Calculated properties

an O vacancy near the interface of an amorphous Al₂O₃ layer on a WSe₂ monolayer (3.8 Å from interface 2 on the amorphous Al₂O₃ side, site bound to 3 Al, Fermi energy at the valence band edge of the WSe₂ monolayer, chemical potential from molecular O₂) was studied in HSE06+D3(BJ) (remark: one site in one model; a nearby site is lower; a lower state of another sort isn't counted; not checked against measurements), where its formation energy (charge 0) equals 6.09 eV.